Formula  Symmetry  Method  Result
cubic Bi12SiO20  I23  DFT-r2SCAN  avg. Bader charge (Bi) 1.89 e; avg. Bader charge (Si) 3.29 e; avg. Bader charge (O) -1.30 e
MgGaGe  R-3m  DFT-r2SCAN  avg. Bader charge (Mg) 1.54 e; avg. Bader charge (Ga) -0.04 e; avg. Bader charge (Ge) -1.50 e
Sr8N4F3  C2/m  DFT-r2SCAN  avg. Bader charge (Sr) 1.39 e; avg. Bader charge (N) -2.00 e; avg. Bader charge (F) -0.91 e
EuThPd2  P21/m  DFT-r2SCAN  avg. Bader charge (Eu) 1.22 e; avg. Bader charge (Th) 1.60 e; avg. Bader charge (Pd) -1.41 e
triclinic Pd2Nb5Ta2  P-1  DFT-r2SCAN  avg. Bader charge (Ta) 0.13 e; avg. Bader charge (Nb) 0.34 e; avg. Bader charge (Pd) -0.99 e
monoclinic URb3Se4  P2/c  r2SCAN+rVV10  avg. Bader charge (Rb) 0.79 e; avg. Bader charge (U) 2.03 e; avg. Bader charge (Se) -1.10 e
tetragonal GaRh4Sr2Sb3  P-4m2  DFT-r2SCAN  avg. Bader charge (Sr) 1.40 e; avg. Bader charge (Rh) -0.80 e; avg. Bader charge (Ga) 0.30 e; avg. Bader charge (Sb) 0.03 e
triclinic C26H24CoN2O12  P-1  r2SCAN+rVV10  avg. Bader charge (N) -1.33 e; avg. Bader charge (H) 0.32 e; avg. Bader charge (Co) 1.42 e; avg. Bader charge (C) 0.33 e; avg. Bader charge (O) -1.26 e
hexagonal Ir12Sc2Si7  P-6  DFT-r2SCAN  avg. Bader charge (Sc) 1.74 e; avg. Bader charge (Ir) -1.19 e; avg. Bader charge (Si) 1.55 e
monoclinic Ir3Te4S2  C2/m  DFT-r2SCAN  avg. Bader charge (Ir) -0.08 e; avg. Bader charge (Te) 0.33 e; avg. Bader charge (S) -0.53 e
hexagonal Al13Au9Ca4  P-6m2  DFT-r2SCAN  avg. Bader charge (Ca) 1.43 e; avg. Bader charge (Au) -2.99 e; avg. Bader charge (Al) 1.63 e
Ti11Ir4Zn9  Cmmm  DFT-r2SCAN  avg. Bader charge (Ti) 1.25 e; avg. Bader charge (Ir) -1.86 e; avg. Bader charge (Zn) -0.70 e
Zr2PtZn16  R3m  DFT-r2SCAN  avg. Bader charge (Zr) 1.49 e; avg. Bader charge (Pt) -1.22 e; avg. Bader charge (Zn) -0.11 e
orthorhombic NpAgKS3  Cmcm  DFT-r2SCAN  avg. Bader charge (K) 0.85 e; avg. Bader charge (Ag) 0.28 e; avg. Bader charge (Np) 2.02 e; avg. Bader charge (S) -1.05 e
Ga2GeCl8  C2/m  r2SCAN+rVV10  avg. Bader charge (Ga) 1.64 e; avg. Bader charge (Ge) 1.20 e; avg. Bader charge (Cl) -0.56 e
monoclinic MnSrKI5  C2/c  r2SCAN+U+rVV10  avg. Bader charge (K) 0.86 e; avg. Bader charge (Sr) 1.55 e; avg. Bader charge (Mn) 1.18 e; avg. Bader charge (I) -0.72 e
Na5UO2(HSO4)(SO4)3·H2O  P-1  DFT-r2SCAN  avg. Bader charge (Na) 0.91 e; avg. Bader charge (U) 3.14 e; avg. Bader charge (H) 0.65 e; avg. Bader charge (S) 4.08 e; avg. Bader charge (O) -1.36 e
Ru3Rh  P-6m2  DFT-r2SCAN  avg. Bader charge (Ru) 0.04 e; avg. Bader charge (Rh) -0.13 e
cubic BiTlCs2F6  Fm-3m  DFT-r2SCAN  avg. Bader charge (Cs) 0.92 e; avg. Bader charge (Tl) 0.88 e; avg. Bader charge (Bi) 2.19 e; avg. Bader charge (F) -0.82 e
orthorhombic In3Ni4Y2  Cmce  DFT-r2SCAN  avg. Bader charge (Y) 1.60 e; avg. Bader charge (Ni) -0.72 e; avg. Bader charge (In) -0.11 e
trigonal LuDyCs2S4  P-3m1  r2SCAN+rVV10  avg. Bader charge (Cs) 0.78 e; avg. Bader charge (Dy) 1.96 e; avg. Bader charge (Lu) 2.01 e; avg. Bader charge (S) -1.38 e
triclinic C4H14N2O7S2Zn  P-1  r2SCAN+rVV10  avg. Bader charge (N) -1.13 e; avg. Bader charge (H) 0.29 e; avg. Bader charge (Zn) 1.37 e; avg. Bader charge (C) 0.28 e; avg. Bader charge (O) -1.36 e; avg. Bader charge (S) 2.60 e
orthorhombic Rb2CsBO3  Pmmn  DFT-r2SCAN  avg. Bader charge (Cs) 0.84 e; avg. Bader charge (Rb) 0.83 e; avg. Bader charge (B) 2.37 e; avg. Bader charge (O) -1.62 e
Ta4W3Rh  Pmmm  DFT-r2SCAN  avg. Bader charge (Ta) 0.86 e; avg. Bader charge (W) -0.71 e; avg. Bader charge (Rh) -1.31 e
B1 KBr  -  r2SCAN+rVV10  avg. Bader charge (K) 0.84 e; avg. Bader charge (Br) -0.84 e
monoclinic ordered Hf0.5Ti0.5Au3  C2/m  DFT-r2SCAN  avg. Bader charge (Hf) 1.95 e; avg. Bader charge (Ti) 1.57 e; avg. Bader charge (Au) -0.59 e
monoclinic Nb2OF8  P2/c  r2SCAN+rVV10  avg. Bader charge (Nb) 3.07 e; avg. Bader charge (O) -1.05 e; avg. Bader charge (F) -0.64 e
triclinic CaSb3  P-1  r2SCAN+rVV10  avg. Bader charge (Ca) 1.41 e; avg. Bader charge (Sb) -0.47 e
orthorhombic Bi2CsCl7  Cmmm  r2SCAN+rVV10  avg. Bader charge (Cs) 0.90 e; avg. Bader charge (Bi) 1.80 e; avg. Bader charge (Cl) -0.64 e
tetragonal Tc3P  I-42m  DFT-r2SCAN  avg. Bader charge (Tc) 0.22 e; avg. Bader charge (P) -0.67 e
orthorhombic Al9Co3Nd2  Cmcm  DFT-r2SCAN  avg. Bader charge (Nd) 1.19 e; avg. Bader charge (Co) -3.05 e; avg. Bader charge (Al) 0.75 e
orthorhombic Al5Cu6  Cmmm  DFT-r2SCAN  avg. Bader charge (Cu) -1.22 e; avg. Bader charge (Al) 1.47 e